TaNi3 (space group Pmmn) | r²SCAN | calculated density 12.39 g/cm³ | energy above the convex hull of competing phases -68 meV atom⁻¹ | E_coh per atom 5.79 eV/atom | D(EF) 0.59 per eV per atom
Pr4Ge2Cl3 (space group No. 164) | rev-vdW-DF2 | calculated density 5.33 g/cm³ | energy above the convex hull of competing phases 15 meV atom⁻¹ | D(EF) 0.31 per eV per atom